First-principles data

Formula & Symmetry & Case & Functional & Remark & net spin moment [μB/atom] \\
\hline
Fe2Co3Ni2 & R3m & (11-20) surface, 4.9 Å film & r²SCAN & - & 1.91 \\
RhCo2Ni2Al5 & P4/mmm & - & HSE06 & - & 0.19 \\
Ba1 F6 V2(11-20) slab & P-31m & 8.3 Å film & r²SCAN & not the ground state & 0.67 \\
NpSe3 & P21/m & sheet, 1 layer & PBEsol+D4 & - & 0.75 \\